Simulation summary

Formula & Space group & Case & Theory & Remark & Result \\
\hline
Mg at the Σ11 (113)[1-10] symmetric tilt grain boundary in fcc Rh & - & substituting for Rh, 8.35 solute atoms per nm² & DFT (r2SCAN) & - & shortest Mg–Mg interatomic distance 2.69 Å; shortest Mg–Rh interatomic distance 2.73 Å; Bader charge qB of the Mg impurity 1.58 e; Δδn (normal expansion, relative to clean GB) 0.10 Å \\
MoC & P-6m2 & W on Mo's site & RPBE on r²SCAN geometries & not checked against measurements & solution energy of W relative to bulk W and bulk Mo -0.03 eV \\
orthorhombic zirconium disilicide & Cmcm & He_{i} defect, preferred site, He with 5 neighboring Si, referenced to gas-phase He & RPBE on rescaled r²SCAN geometries & not checked against measurements & energy of solution ΔE_sol (ZPE not included) 3.14 eV; ZPE-corrected solution energy (ZPE from r2SCAN) 3.27 eV \\
amorphous In-Ga-O with In:Ga = 1:5 & - & Ga atom (bonded to 4 O; 3.47 Å from the defect) at an O vacancy (charge +2; the missing O was bonded to 3 Ga; nearest metals Ga at 1.9 Å, Ga at 1.9 Å, Ga at 2.0 Å, Ga at 3.5 Å and Ga at 3.6 Å) & DFT (r2SCAN) & not checked against measurements; a learned potential made the glass; without the cell's charged background, about 0.2 eV higher per unit of positive charge; with the core hole its sign may differ & initial-state Ga 1s core-level binding energy shift relative to the Ga average in the defect-free film 0.14 eV; initial-state Ga 1s core-level binding energy shift relative to the same atom in the defect-free structure 0.45 eV \\
hexagonal gallium nitride & P63mc & Mg_Ga at an a-type edge threading dislocation, Burgers vector 1/3⟨11-20⟩, line along [0001], glide plane (1-100), core structure: 8 ring, one defect per 10.4 Å of line & DFT (r2SCAN) & this method missed its lab check in Si; the clean core has a lower form, which was corrected for & defect–dislocation binding energy at EF = EV + 0.5 eV, positive for attraction 1.18 eV; defect–dislocation binding energy at EF = EV + 2.03 eV, positive for attraction 1.09 eV \\
extra Rh atom in amorphous SiOₓ with x = 1.5 & - & charge q = +1, EF − E_VBM = Eg/2, mean of the per-cell minimum-energy sites & PBEsol on r²SCAN geometries & not checked against measurements; the glass is a bond-switching model; the glass settled further in some cells & E_sol (ref. bulk Rh) 1.69 eV; formation energy with μ_Rh set to the energy of an isolated Rh atom -4.98 eV \\
monoclinic HfO2(001)/amorphous SiO2 stack & - & Si atom (bonded to 3 O at 1.62 to 1.68 Å and 1 Si at 2.60 Å; 1.4 Å from the defect's centre; 3.2 Å into the amorphous SiO2 from the interface) at an O vacancy (charge 0; 3.4 Å into the amorphous SiO2 from the interface) in a stack & HSE06 ΔSCF & atoms' shifts narrowly missed their lab check; one small model of the interface; the frozen core made Si's shifts 12% too large in test molecules & Si 2p BE shift vs. the same atom without the defect -0.65 eV \\
the first transition state in the aqueous cleavage of the Si-N bond of Si(CH3)(NH2)2-NHSiH3 (a cluster model of SiCN) by H3PO4 with H3O⁺ & - & 3 further explicit waters, etchant at 1 mol/L, its parts already together, associative path; at this point: Si-O forms & ωB97M-V/SMD//B3LYP-D4 & - & Wiberg bond order between the central Si and the leaving N 0.91; net atomic charge of the silicon centre from intrinsic atomic orbitals 1.70 e; partial charge on the leaving nitrogen from intrinsic atomic orbital analysis -1.15 e; Wiberg bond index of the forming Si–O bond 0.17 \\